DFT results

hybrid DFT (HSE06) run on cassiterite (tin(IV) oxide), iron interstitial (Feᵢ), +3 charge state with 5 unpaired e⁻ finished: separation between the iron atom and each of its 2 nearest oxygen atoms = 1.89 Å, Fe–O stretching force constant for the 2 nearest O neighbors = 11.8 eV/Å², d(Fe–O) for the 3rd–6th nearest O atoms = 2.09 Å, Fe–O stretching force constant for the 3rd to 6th nearest O atoms = 1.6 eV/Å²